First-principles data

formula, space group, case, method, remark, result
amorphous In-Ga-Zn oxide (In:Ga:Zn = 5:1:6), -, "O atom (bonded to 1 In and 3 Zn; 2.94 Å from the defect) at an O vacancy with one H 3.7 Å away (charge -1; as H on metal; the missing O was bonded to 2 In and 2 Zn; the metals nearest to the vacant site are Zn at 1.8 Å, In at 2.0 Å, Zn at 2.3 Å, In at 2.7 Å and In at 3.4 Å)", HSE06 on r2SCAN geometries, "such values missed their lab check; a learned potential made the glass; it may ionize in a larger cell; metals trap two of the electrons, and in HSE06 such forms are almost never as stable as charge +1", ¹⁷O QCC (C_Q) -2.09 MHz
HfZrO4, Pc, "Al on Zr's site next to interstitial H, polar orthorhombic phase, Hf and Zr in alternate (001) planes, charge +1, spin 1/2, about C1 symmetry, nucleus: Zr with 7 O at 2.04 to 2.25 Å, 2.04 Å from the atom with the most spin", hybrid DFT (HSE06), "a lower, rearranged state exists", ⁹¹Zr nuclear quadrupole coupling constant (NQCC) 32.3 MHz; asymmetry of the EFG tensor 0.12; site spin magnetisation (Voronoi-cell integration) -0.019 electrons; integrated s spin density inside the atomic PAW sphere -0.004 electrons; p-projected spin magnetization within the atom's PAW sphere -0.001 electrons; integrated d spin density inside the atomic PAW sphere -0.014 electrons
ZrS2, "P-3m1, no. 164", "1T polytype, shearing of (0001) planes in the [2-1-10] direction, other stresses allowed to relax", r2SCAN+rVV10, "the indices depend on the axes' setting, which may be turned 180° about c from the usual one", volumetric strain at a shear strain of 1.4% 0.0 %; volumetric strain at a shear strain of 3.5% 0.3 %; volumetric strain at a shear strain of 5.2% 0.5 %; volumetric strain at a shear strain of 6.1% 0.7 %; volumetric strain at a shear strain of 7% 0.9 %; volumetric strain at a shear strain of 8.7% 1.3 %
the aqueous equilibrium [Hf(OH)6]²⁻ + C6H6O ⇌ [Hf(C6H5O)(OH)5]²⁻ + H2O, -, "ligand, in any protonation state: phenolate", ωB97M-V/SMD//B3LYP-D4 with 12 explicit outer waters, "not checked against measurements, and ωB97M-V/SMD's mean absolute error on binding constants is 2.5 log units; a structure keeps a stray imaginary mode", logarithmic equilibrium constant log K at 25 °C 5.3; standard molar Gibbs energy of reaction at 25 °C -30.4 kJ mol⁻¹
clean InAs(110), -, "etch step (*As)(*AsCl)(*Cl)2InCl → the surface without it + InCl3(g) (InCl3 leaving; once the site has reacted with 3 Cl2), 1.57 nm² supercell", r2SCAN+rVV10, -, zero-point contribution to ΔE_rxn to the separated products -0.03 eV
"WCl6(ads) → WCl5(ads) + Cl(ads) on Si-terminated tetragonal WSi2(112), CH3-precovered at 4.8 nm⁻²", -, supercell area of 1.24 nm², harmonic transition-state theory on RPBE//rev-vdW-DF2, "an adsorbed state may be short-lived; the barrier may be too high, as the path starts above the reactants' lowest state; the layer rearranges into a higher form than its reference, and a lower one may exist", log10 of the backward rate constant in site⁻¹ s⁻¹ at 300 °C and unit coverages 7.9
monoclinic ZrO2, P21/c, "C on O's site next to Ti on Zr's site, charge -1, spin 1/2, on the O site with 4 Zr at a mean 2.21 Å, about C1 symmetry, nucleus: O with 1 Ti at 2.02 Å and 2 Zr at 2.06 to 2.13 Å, 2.74 Å from the atom with the most spin", hybrid DFT (HSE06), this charge is never the stable one, smallest-magnitude principal value of the ¹⁷O hyperfine tensor -4.41 MHz; ¹⁷O HFC principal value Aii (second largest in magnitude) -4.87 MHz; principal component of A(¹⁷O) with the largest absolute value -11.6 MHz; core correction A1c to the ¹⁷O Fermi-contact hyperfine coupling 1.62 MHz
tellurium-doped AlAs (F-43m) with a dopant concentration of 3.4×10²⁰ atoms/cm³ (1.56% of the arsenic replaced), -, "periodically repeated neutral dopants, lattice constants fixed at the undoped r2SCAN values, no SOC", LAK on r2SCAN geometries, not checked against measurements, electron–dopant scattering potential (rms matrix element × cell volume) for states 1.11 Å⁻¹ apart and 0.00 eV from the band edge 84 eV Å³
the reaction Ti(N(CH3)2)* + H* → Ti* + HN(CH3)2* on Si/Ti-terminated Ti5Si3(0001), -, -, optB88-vdW//rev-vdW-DF2, this method puts whole depositions too far uphill; the program warned about an electronic state, "energy change of the surface reaction, each species adsorbed on its own 1.52 eV"
amorphous In-Zn mixed oxide with a molar In-to-Zn ratio of 5:1, -, "In atom (bonded to 4 O; to 5 O without the defect; 3.33 Å from the defect) at interstitial H (charge -1; as a hydroxyl; nearest metals In at 2.6 Å, In at 3.0 Å, In at 3.0 Å, In at 3.3 Å and In at 3.3 Å)", LAK on r2SCAN geometries, "such values missed their lab check, which had only other elements; a learned potential made the glass; the structure isn't a minimum in HSE06; it may ionize in a larger cell; metals trap two of the electrons, and in HSE06 such forms are almost never as stable as charge +1; includes a lasting rearrangement of the glass", nuclear quadrupole interaction constant C_Q(¹¹⁵In) -264 MHz
the aqueous cleavage of the Si-O bond of Si(OH)3-OAs(OH)2 (a cluster model of arsenic-doped oxide) by HF2⁻ with NH4⁺, -, "3 further explicit waters, etchant at 1 mol/L, its parts already together, associative path", ωB97M-V/SMD//B3LYP-D4, this method missed its lab check, electronic energy of the exit-channel complex relative to the separated-reactant asymptote -71.1 kJ mol⁻¹
TiSi2O6 glass, -, "one H2O molecule, at rest in the lowest-energy site of one cell, centered 2.14 Å from the nearest atom of the pristine glass, shortest contact O–Ti 2.24 Å", r2SCAN+rVV10, a learned potential made the glass; bonds of the glass change, 7th highest harmonic vibrational wavenumber of the guest in the rigid glass 270 cm⁻¹; 8th highest harmonic vibrational wavenumber of the guest in the rigid glass 170 cm⁻¹; 9th highest harmonic vibrational wavenumber of the guest in the rigid glass 120 cm⁻¹
amorphous In-Ga mixed oxide with a molar In-to-Ga ratio of 1:5, -, "O atom (bonded to 1 In and 2 Ga; 1.76 Å from the defect) at interstitial H (charge +1; as a hydroxyl; nearest metals Ga at 2.3 Å, Ga at 2.5 Å, Ga at 2.7 Å, In at 2.9 Å and In at 3.1 Å)", HSE06 on r2SCAN geometries, such values missed their lab check; a learned potential made the glass, ¹⁷O QCC (C_Q) 4.30 MHz
(110) facet of MgF2, -, "ligand transfer F* + SiHCl(CH3)2 → H* + SiFCl(CH3)2, which hands H to a top Mg atom (originally bonded to 5 F), 1.58 nm² supercell", ωB97M-V//r2SCAN+rVV10, r2SCAN+rVV10 missed its lab check on barriers; a lower path may exist; the barrier may be largely the molecule's release from another site; the ligand ends on another atom, "effective barrier including desorption, defined as the largest rise from any state to a later state 1.91 eV"
Mo2C, "Pbcn, no. 60", "vacancy-assisted Sc migration, Mo-site substitution plus Mo vacancy, a < c < b cell convention, element-rich limits at the elemental phases or spontaneous vacancy onset, ignoring other compounds", optB86b-vdW on r2SCAN geometries, the same calculation in r2SCAN missed its lab check; diffusion in real samples may be far faster, "activation energy of diffusion with equilibrium vacancies, Mo-rich 5.36 eV; activation energy of diffusion with equilibrium vacancies, C-rich 5.08 eV"
Si dangling bond (backed by three Si) with added OH near the interface of SiO2 on Si0.75Ge0.25(001) strained to Si, -, at a depth of 0.8 Å in the Si0.75Ge0.25 from interface 2, DFT (r2SCAN), "one site in one model; the site was built around H, so may be tight; a lower structure may be missing; its depth differs with its charge; not checked against measurements", "reaction energy for passivation exchanging atoms with gas-phase O2 and H2, Fermi level at mid-gap of Si0.75Ge0.25, exothermic negative -4.09 eV; passivation energy ΔE_pass with H2O as precursor and 1/2 H2 as by-product (negative = exothermic), EF at midgap of Si0.75Ge0.25 -1.61 eV"
NH2/Ge(111)-(2×2) adatom/rest-atom reconstruction (bare), -, "coverage 0.60 per nm², reacted: its N on 2 Ge, inserted into a surface bond, and in the surface 1 Ge-Ge bond opened", rev-vdW-DF2//r2SCAN+rVV10, the same calculation in r2SCAN+rVV10 missed its lab check; other products may be lower, E_ads for reactive adsorption from the gas phase (negative if exothermic) -2.93 eV
the aqueous cleavage of the Ti-N bond of Ti(OH)3-NHTi(OH)3 (a cluster model of the oxidised surface of a nitride of Ti) by H2PO4⁻, -, "3 further explicit waters, etchant at 1 mol/L, a path on which the metal first binds the new group", PBE0-D3(BJ)/SMD//B3LYP-D4, "this method missed its lab check; includes the metal's uptake of water; the metal may hold too few waters; forms with a further bridge, which can be much lower, were left out", "ΔG of the reactant complex vs. separated reactants (25 °C) -24.4 kJ mol⁻¹; G(TS1) − G(separated reactants) for Ti–O formation at 25 °C -6.0 kJ mol⁻¹; free energy of intermediate 1 (bond not yet cleaved, new ligand other than water bound to the metal) at 25 °C with respect to the separated reactants -63.8 kJ mol⁻¹; ΔG(separated reactants → transition state 2) for forming the Ti–O bond at 25 °C -40.6 kJ mol⁻¹; G(INT2) − G(separated reactants) at 25 °C (bond intact, new non-aqua ligand on the metal) -53.6 kJ mol⁻¹; ΔG‡ for Ti-N bond cleavage via TS3 measured from the separated reactants at 25 °C -40.1 kJ mol⁻¹"
bare β-Ga2O3(010), -, "ordered monolayer of the phosphonic acid C6H7O3P (R-PO(OH)2 → RPO3H* + H*, R = phenyl, H* on a surface anion), 4.37 molecules per nm², 3 per cell", BEEF-vdW on rev-vdW-DF2 geometries, "not checked against measurements; the uncoated surface has a lower, rebuilt form; protons moved, so the layer isn't quite the equation's product", "ΔE_rxn per molecule (vs uncoated surface + gas, negative if favourable) -2.77 eV"
fluorine-terminated silicon (110) with one Si-F bond per top-layer atom, -, "etch step (*Si)(*SiF)2SiF + H2O(g) → (*Si)(*SiF)2Si(OH) + HF(g) (H2O replacing F), cell area 1.25 nm²", RPBE//r2SCAN+rVV10, not checked against measurements; includes a rearrangement after desorption, desorption energy of the gas-phase product -0.79 eV
amorphous Al2O3 on amorphous SiO2, -, Si atom (bonded to 4 O at 1.56 to 1.76 Å; 3.8 Å from the defect's centre; 0.3 Å into the amorphous Al2O3 from the interface) at an O vacancy with added 2 H (charge +4; 2.4 Å into the amorphous Al2O3 from the interface) in a stack, PBEsol ΔSCF on HSE06 geometries, atoms' shifts narrowly missed their lab check; one small model of the interface; includes a wider rearrangement of the stack; an unsure alignment; atoms move off their sites; the passivant doesn't stay bonded at the defect; the frozen core made Si's shifts 12% too large in test molecules, defect-induced shift in the Si 2p binding energy of the same atom 2.34 eV; initial-state component of the Si 2p CLS vs. the same atom in the defect-free cell 2.38 eV; contribution of final-state screening to the silicon 2p XPS shift compared with the same atom without the defect -0.04 eV
zero-bias MIM junction of FE HfO2(001) (Pca2_1) with Mo(110) on both sides, -, "8 cation planes thick, bcc Mo strained to fit the film, abrupt single-domain model, polarization counted from cubic fluorite, with 1/2 H added for each outermost cation at its top interface", LDA on r2SCAN+rVV10 geometries, "not checked against measurements; such voltages were far off in lab checks, mostly with the wrong sign", Vbi at D = 0 (top electron barrier minus bottom) -0.10 V
α-cristobalite SiO2(101) slab with 4.9 single Si–OH groups per square nanometer of surface, -, "reaction O-Ga(NMe2)2* + NH3 → O-Ga(NH2)(NMe2)* + HNMe2 (co-reactant's ligand exchange; following O-H* + Ga(NMe2)3 → O-Ga(NMe2)2* + HNMe2; the grafted Ga is bonded to one O and one OH of the surface), cell area 1.63 nm²", r2SCAN+rVV10, -, "net change over the step in the simulation cell's out-of-plane dipole (positive outwards, initial surface to final surface, any gas-phase product removed) -0.13 e Å"
cubic ZnSe, -, "Ge(Zn), spin-polarized, total moment 0 μB at charge state +2 and 1 μB at charge state +1", hybrid DFT (HSE06), such values missed their lab check, Franck–Condon relaxation energy in charge state +2 after a vertical transition from charge state +1 0.55 eV; dimensionless Huang–Rhys coupling constant S for the defect relaxing in charge state +2 from its charge +1 geometry 24; effective phonon frequency ħΩ for charge state +2 in the +2/+1 configuration coordinate diagram 22 meV; Franck–Condon relaxation energy in charge state +1 after a vertical transition from charge state +2 0.58 eV; dimensionless Huang–Rhys coupling constant S for the defect relaxing in charge state +1 from its charge +2 geometry 28; effective phonon frequency ħΩ for charge state +1 in the +2/+1 configuration coordinate diagram 20 meV